DFT results

A Ga-on-P antisite in GaP (q = -1, S = 1/2, approximate Cs symmetry) was studied in DD-PBE0 on HSE06 geometries, where its total spin population on the Ga atoms equals 0.64 electrons and its total spin population on the P atoms equals 0.36 electrons.